{"compound": "(110)-oriented GaP surface", "system": "9.6 Å thick film", "method": "PBEsol+D3(BJ)", "ionization potential [eV]": 5.32, "experimental value": "ionisation energy = 5.98 eV (single crystal, (110) face, 1x1 surface)"}
{"compound": "Ga5P2As3", "space_group": "R3m", "system": "(11-20) surface, 7.9 Å film", "method": "GGA-PBEsol", "ionization potential [eV]": 5.11}
{"compound": "(001)-oriented γ-SnF₂ surface", "system": "12.4 Å thick film", "method": "MS2", "ionization potential [eV]": 5.84}
{"compound": "GaB2As3", "space_group": "Imm2", "system": "(100) surface, 7.2 Å film", "method": "PBE0@PBE", "ionization potential [eV]": 5.78}